{"compound": "the aqueous oxidation of the Si-Si bond of SiH2(OH)-SiH2CH3 (a cluster model of carbon-doped silicon) by HO2⁻", "system": "3 further explicit waters, etchant at 1 mol/L, multistep oxidation", "method": "ωB97M-V/C-PCM//B3LYP-D4", "remark": "this method missed its lab check", "Gibbs free energy of the reactant complex relative to the separated reactants at 25 °C [kJ/mol]": -12.6, "Gibbs energy of activation Δ‡G for TS1 measured from the isolated reactants (formation of the Si-O bond, 25 °C) [kJ/mol]": 16.4, "ΔG(INT) vs. separated reactants (adduct, 25 °C) [kJ/mol]": -4.5, "Gibbs free energy of TS2 (Si–O formation, Si–Si and O–O cleavage, H transfer) relative to the separated reactants at 25 °C [kJ/mol]": 20.4, "ΔG(separated reactants → product complex) at 25 °C [kJ/mol]": -565.4}